Calculated properties

formula	symmetry	case	method	result
Sr<sub>24</sub>UW<sub>7</sub>N<sub>32</sub>	P1	NM calculation	r²SCANh	mean atomic volume 19 Å3/atom
barium superoxide (Ba(O<sub>2</sub>)<sub>2</sub>)	R-3m	-	r²SCAN+rVV10	net magnetic moment μ 0.4 μB/atom